H at the Σ5(001) twist GB in fcc Rh, solute in interstitial positions, 2.77 per nm² of boundary area / PBEsol + Landauer transport (remark: the same calculation in r2SCAN missed its lab check on pure metals' clean boundaries; may not be converged) / change in specific resistance relative to the clean grain boundary: 0.019 fΩ m² / Sharvin-corrected specific resistance: 0.440 fΩ m² / electron reflection coefficient R (mean): 51.0 % / specific Landauer conductance (per unit area): 1.158 ×10¹⁵ S/m²
gaseous Te2, name: ditellurium / B2GP-PLYP-D3(BJ)//ωB97X-D3(BJ) (remark: the singlet is spin-contaminated, so the true gap is probably about twice this) / electronic energy of the singlet state with respect to the triplet state: 0.21 eV
c-Si, oxygen-nitrogen pair (O_i–N_Si), charge 0, spin 1/2, about C1 symmetry, nucleus: Si with 4 Si at 2.35 to 2.36 Å, 5.84 Å from the atom with the most spin / HSE06 (remark: the isotropic part lacks core polarization) / ²⁹Si principal hyperfine coupling constant (smallest in magnitude): -16.5 MHz / ²⁹Si A-tensor principal component of second-largest magnitude: -17.1 MHz / ²⁹Si principal hyperfine coupling constant of largest magnitude: -23.0 MHz
aqueous equilibrium [Ce(H2O)8]³⁺ + HPO4²⁻ ⇌ [Ce(HPO4)(H2O)8]⁺, ligand, in any protonation state: phosphate / ωB97M-V/C-PCM//B3LYP-D4 with no outer waters (remark: the same calculation in ωB97M-V/SMD missed its lab check) / log₁₀ K_bind (25 °C): 28.9